We ran HSE06 on the (001) surface of Ca2FeN2 (space group C2/m) (16.9 Å film) (remark: not the ground state; doubtful: it includes the strain energy of another functional's geometry) and found that its surface energy is 1.3 J/m².
We ran BEEF-vdW on the (11-20) surface of V2Fe (space group P-3m1) (8.1 Å film) (remark: doubtful: it includes the strain energy of another functional's geometry) and found that its surface energy is 2.9 J/m².
We ran HSE06 on the (101) facet of NiAuIn₄ (space group P4/mmm) (film thickness 7.3 Å) (remark: doubtful: it includes the strain energy of another functional's geometry) and found that its surface energy is 0.8 J/m².
We ran PET-OMat-S (machine-learned potential) on the (0001) facet of TaNi₃ (space group R-3m) (film thickness 19.2 Å) and found that its surface energy is 2.1 J/m².
When the (100) surface of CrP (space group I41md) (10.5 Å film) is calculated with PBEsol (remark: doubtful), the surface energy is 2.6 J/m².
When the (100) surface of MgZn2Se2Te (space group Imm2) (4.1 Å film) is calculated with PET-OMat-S (machine-learned potential), the surface energy is 0.2 J/m².
We ran SCAN+rVV10 on the (111) surface of CoPt3 (space group Pm-3m) (8.8 Å film) (remark: doubtful: it includes the strain energy of another functional's geometry) and found that its surface energy is 1.6 J/m².
We ran r2SCAN+SOC on the (010) facet of Ta₃Mo (space group Immm) (film thickness 9.2 Å) (remark: doubtful: it includes the strain energy of another functional's geometry) and found that its surface energy is 2.7 J/m².
When the (101) surface of SrNi4Ga2 (space group I4/mcm) (10.5 Å film) is calculated with r2SCAN, the surface energy is 1.3 J/m².
We ran MACE-MPA-0 (machine-learned potential) on the (11-20) facet of Na₂AgAuTe₂ (space group P-6m2) (film thickness 7.0 Å) and found that its surface energy is 0.3 J/m².
When the (101) surface of FeIn2S4 (space group I-42m) (4.9 Å film) is calculated with PBEsol, the surface energy is 0.4 J/m².
We ran r2SCAN+rVV10 on the (11-20) facet of FrPbCO₃F (space group P-6m2) (film thickness 8.1 Å) (remark: doubtful: the cells may differ in a second way, such as a distortion that only some of them made, so their differences needn't come from the stated change) and found that its surface energy is 0.4 J/m².
We ran PBEsol on the (100) facet of LaAu₂In₂ (space group I4/mmm) (film thickness 6.5 Å) and found that its surface energy is 1.0 J/m².
When the (110) facet of Y₄NbN₅ (space group I4) (film thickness 5.3 Å) is calculated with LDA (remark: doubtful: it includes the strain energy of another functional's geometry), the surface energy is 2.2 J/m².
When the (110) facet of Sc₄PdGa₃ (space group P4/mmm) (film thickness 9.4 Å) is calculated with PET-OMat-S (machine-learned potential), the surface energy is 1.1 J/m².
We ran r2SCAN+SOC on the (001) facet of Sc₃SeS₂ (space group Immm) (film thickness 11.1 Å) and found that its surface energy is 1.3 J/m².
We ran MACE-MPA-0 (machine-learned potential) on the (11-20) surface of YAlCO (space group R-3m) (5.2 Å film) and found that its surface energy is 1.6 J/m².
We ran PBEsol on the (110) surface of IrPdCuGa (space group F-43m) (4.2 Å film) and found that its surface energy is 1.8 J/m².
We ran r2SCAN+SOC on the (110) facet of Fr₂Pd₃Te₄ (space group Fmmm) (film thickness 8.9 Å) (remark: doubtful: it includes the strain energy of another functional's geometry) and found that its surface energy is 0.6 J/m².
When the (010) facet of NbRu₂NiAl₂ (space group Amm2) (film thickness 8.4 Å) is calculated with PET-OMat-S (machine-learned potential), the surface energy is 1.9 J/m².
When the (010) facet of RuRh₂Co₂Al₅ (space group Cm) (film thickness 4.1 Å) is calculated with PBEsol, the surface energy is 2.5 J/m².
We ran PET-OMAD-S (machine-learned potential) on the (100) facet of BaPd₂GeAs (space group I4/mmm) (film thickness 6.6 Å) and found that its surface energy is 0.9 J/m².
We ran r2SCAN on the (110) facet of CaC₄O₄ (space group I4₁/amd) (film thickness 4.9 Å) and found that its surface energy is 0.4 J/m².
We ran HSE06 on the (111) facet of VCr (space group Fd-3m) (film thickness 13.3 Å) (remark: doubtful: it includes the strain energy of another functional's geometry) and found that its surface energy is 3.4 J/m².